Simulation summary

Within LC-ωPBE-D3(BJ)/SMD//B3LYP-D4, the aqueous cleavage of the Ge-O bond of GeCl(OH)2-OGeH3 (a cluster model of GeO2) by acid hydrolysis with H3O⁺ (3 further explicit waters, etchant at 1 mol/L, associative path) (remark: this method missed its lab check; the change with temperature is unreliable) is found to have a log10 of the pseudo-first-order Eyring rate constant per bond in s⁻¹ at 80 °C and 1 mol/L etchant of 2.5 and a log10 of the pseudo-first-order Eyring rate constant per bond in s⁻¹ at 160 °C and 1 mol/L etchant of 2.5.
Within PBE0-D3(BJ)/SMD//B3LYP-D4, Ti-O bond breaking by H2O in the water-solvated TiF$_{3}$-OTi(OH)$_{3}$ cluster model of TiO$_{2}$ (neat H₂O, hydrolytic route, 3 added explicit H₂O) (remark: this method missed its lab check; the change with temperature is unreliable; the metal has fewer neighbors than in many solids, so may react far more easily than its film; the metal may hold too few waters; ωB97M-V's barriers on metals are below measured ones; forms with a further bridge, which can be much lower, were left out) is found to have a log10 k (Eyring, per bond, k in s⁻¹, 80 °C, pure water) of 4.9 and a log10 k (Eyring, per bond, k in s⁻¹, 160 °C, pure water) of 6.2.
Within r2SCAN-D4/SMD//B3LYP-D4, the breaking of the Si-N bond by HF$_{2}$⁻(aq) in SiN_x modeled as the cluster Si(NH$_{2}$)$_{3}$-NHSi(NH$_{2}$)$_{3}$ (3 extra explicit H2O, [etchant] = 1 M, associative pathway) (remark: this method missed its lab check; the change with temperature is unreliable; probably overstates the barrier, as another protonated group would leave first; ωB97M-V's Si-N barriers are far below those from measured etch rates) is found to have a log10 of the pseudo-first-order Eyring rate constant per bond in s⁻¹ at 80 °C and 1 mol/L etchant of 5.8.
Within ωB97M-V/C-PCM//B3LYP-D4, Si–Ge bond cleavage in Si(SiH$_{3}$)$_{2}$(OH)-GeH$_{3}$ (a cluster model of SiGe) by F⁻ in aqueous solution (3 extra explicit H2O, [etchant] = 1 M, associative pathway) (remark: this method missed its lab check; the change with temperature is unreliable; rough, as its top isn't a saddle; a lower path may exist; ωB97M-V's barriers for Ge and SiGe are far above those from measured etch rates) is found to have a log10 of the pseudo-first-order Eyring rate constant per bond in s⁻¹ at 80 °C and 1 mol/L etchant of 3.5.